Compound & Case & Method & Remark & Result \\
\hline
GeCl2 adsorbed on silanol-terminated α-cristobalite SiO2(101), 4.9 single (non-geminal) silanols per nm² & coverage 0.61 per nm², intact & RPBE-D3//r2SCAN+rVV10 & the same calculation in r2SCAN+rVV10 missed its lab check & E_slab+ads − E_slab − E_ads,free -0.70 eV \\
adsorbed CH3C(CH2)CH3 on Al/Rh-terminated RhAl(110) & - & rev-vdW-DF2 & this method missed its lab check & chemisorption or physisorption energy (negative if bound) -0.93 eV; E_f (vs. CH4(g), H2(g)) 2.37 eV \\
MeCpH adsorbed on Ru(0001) & MeCpH: 1-methylcyclopentadiene & optB88-vdW//rev-vdW-DF2 & the same calculation in rev-vdW-DF2 missed its lab check & chemisorption or physisorption energy (negative if bound) -2.25 eV; E_f (vs. CH4(g), H2(g)) 4.19 eV \\
HCl adsorbed on amorphous HfO2 with 6.7 F per nm² & coverage 0.84 per nm², intact & RPBE-D3//r2SCAN+rVV10 & not checked against measurements; one small patch, and a learned potential made the glass; the surface is metastable, as it has a lower form; at best metastable, as a reacted form is lower in r2SCAN+rVV10 & E_slab+ads − E_slab − E_ads,free -0.38 eV \\
SiBr3I(ads) on hex. MoSi2(10-11) (Si-term.) & - & rev-vdW-DF2 & this method missed its lab check & chemisorption or physisorption energy (negative if bound) -0.61 eV; E_form using HBr, SiH4, HI and H2 gases as references -3.52 eV \\
SiI4 adsorbate on a clean CoSi2(111) substrate ending in a Si/Co/Si trilayer & coverage 0.91 per nm², intact & rev-vdW-DF2 & not checked against measurements; at best metastable, as a reacted form is lower in r2SCAN+rVV10 & E_slab+ads − E_slab − E_ads,free -1.46 eV \\
SiMe4 adsorbed on bare anatase TiO2(101) & coverage 0.86 per nm², intact & RPBE-D3//r2SCAN+rVV10 & not checked against measurements & E_slab+ads − E_slab − E_ads,free -0.68 eV \\
Mo((CH3)3CN)2(N(CH3)2)2 adsorbed on Mo(110) precovered with 4.6 NH per nm² & 1.75 nm² cell & optB88-vdW//rev-vdW-DF2 & the same calculation in rev-vdW-DF2 missed its lab check on clean surfaces & chemisorption or physisorption energy (negative if bound) -3.57 eV; coverage-induced change in adsorption energy from the clean surface (positive if weaker) 1.11 eV \\
Hf(OiPr)4 adsorbed on β-Si3N4(0001) with 6.0 NH2 and 6.0 NH per nm² & coverage 0.67 per nm², intact & ωB97M-V//r2SCAN+rVV10 & not checked against measurements; counts from the monomer, though the vapour can be largely dimers & E_slab+ads − E_slab − E_ads,free -1.56 eV \\
SiH2(NEt2)2 adsorbed on bare α-Al2O3(0001) & coverage 0.73 per nm², intact & r2SCAN+rVV10 & not checked against measurements; partly dissociated, with a bond stretched by over 18% & E_slab+ads − E_slab − E_ads,free -3.35 eV \\
AlH3(N(CH3)3) adsorbed on Al/Ni-terminated NiAl(110) precovered with 4.3 CO per nm² & 0.94 nm² cell & RPBE//rev-vdW-DF2 & the same calculation in rev-vdW-DF2 missed its lab check on clean surfaces & chemisorption or physisorption energy (negative if bound) -0.84 eV; coverage-induced change in adsorption energy from the clean surface (positive if weaker) 0.22 eV \\
C2H6 adsorbed on the Ir(111) surface & - & rev-vdW-DF2 & this method missed its lab check & chemisorption or physisorption energy (negative if bound) -0.27 eV; E_f (vs. CH4(g), H2(g)) 0.45 eV \\